Simulation summary

[r²SCAN] Pd in Fm-3m, cubic, I trapped at a vacancy, I next to 12 Pd (remark: not checked against measurements; run without spin, though r2SCAN would give the crystal moments; the small cell strains the interstitial, raising its energy): ZPE-uncorrected E_bind(I_i–vacancy) with attraction taken as positive = 4.81 eV, Eb of interstitial I to the vacancy (with ZPE, Eb > 0 for attraction) = 4.83 eV
[r2SCAN+rVV10] O2/Nb(110), clean surface, coverage 0.81 per nm², reacted: split into 2 × O (on Nb), 1 O-O bond opened: net Bader charge of the original adsorbate species = -2.46 e, work function change upon adsorption = -0.07 eV, adsorbate spin magnetic moment from Hirshfeld partitioning (absolute value) = 0.00 μB
[r2SCAN on HSE06 geometries] cubic GaAs, (Si_As–V_As) defect complex, charge +1, spin 1/2, about Cs symmetry, nucleus: Ga with 4 As at 2.45 to 2.47 Å, 4.02 Å from the atom with the most spin, mean of 2 alike (remark: this charge is never the stable one; the isotropic part lacks core polarization; in a test radical the isotropic part was over 25% off the all-electron value): Fermi contact term for ⁶⁹Ga = 51.6 MHz, axial hyperfine coupling constant b of ⁶⁹Ga (with A∥ = a + 2b) = 4.49 MHz
[r²SCAN] bixbyite Y2O3, (Al_Y–Si_Y) defect complex, charge +1, C1 symmetry, atom: the defect's Al, with 5 O as neighbours: Einstein frequency along the stiffest axis (all other atoms fixed) = 448 cm-1, single-atom vibrational frequency along the axis of intermediate stiffness with all other atoms frozen = 410 cm-1, Einstein wavenumber along the softest principal axis (all other atoms fixed) = 303 cm-1